First-principles data

* HgSnF6 [R-3], on the lattice of HgPbF6: r²SCAN (remark: without LO-TO splitting) highest-frequency Γ mode without LO–TO splitting 586 1/cm
* BaAgZn2 [R-3m]: GGA-PBEsol (remark: without LO-TO splitting) highest-frequency Γ mode without LO–TO splitting 173 1/cm
* ScTiB4 [P6/mmm], 2:2 superlattice: PET-OMAD-S (machine-learned potential) heat of formation -1.01 eV atom⁻¹
* SrIn2I4 [C2/m], under 4 GPa: r²SCAN computed VBM–CBM gap 1.85 eV
* CuAuSn [I4/mmm], +1.5% biaxial strain parallel to (001): GGA-PBEsol volume per atom 18.0 Å^3/atom
* Ba2Pb3SnS6 [C2]: r²SCAN CBM effective mass 0.24 m0
* GeSi2N4 [Fd-3m], at 5 GPa: GFN1-xTB (tight binding) computed smallest valence-to-conduction band gap at the same k-point 3.411 eV
* YbNi2Si2 [I4/mmm], +0.75% biaxial strain parallel to (100): MACE-MPA-0 (machine-learned potential) strain-induced change in total energy 1.133 meV/atom, mean biaxial stress (tension positive) 1.571 GPa
* MgTiRhIn [F-43m]: HSE CBM effective mass 0.97 m0
* chalcopyrite-type CuPN2: r²SCAN (remark: doubtful: two programs disagree under PBEsol) directionally averaged lattice thermal conductivity κ_L at 300 K 16.48 W/mK, phonon thermal conductivity perpendicular to the c-axis at 300 K 15.77 W/mK, direction-averaged lattice contribution to the thermal conductivity at 300 K with every element isotopically pure 16.54 W/mK
* CsRbSnBrCl3I2 [C2]: evGW0@r2SCAN computed VBM–CBM gap 4.13 eV
* GaAl2BN4 [I-4]: PET-MAD-S 1.6 (machine-learned potential) second-order elastic constant C44 211.4 GPa, Hill-averaged Poisson ratio 0.223, Vickers hardness predicted by an empirical model 23.07 GPa, longitudinal sound speed in the polycrystalline material 10.06 km/s, polycrystalline transverse sound velocity 6.006 km/s, elastic Debye temperature θ_D 939.8 K